First-principles data

crystal  space group  functional  Hill shear modulus [GPa]  E_VRH [GPa]  elastic stiffness c11 [GPa]  elastic stiffness c12 [GPa]  elastic stiffness c13 [GPa]  elastic stiffness c33 [GPa]
Ta4CoSi  I422  PET-OMat-S (machine-learned potential)  87.98  231.3  321.7  147.9  156.9  306.8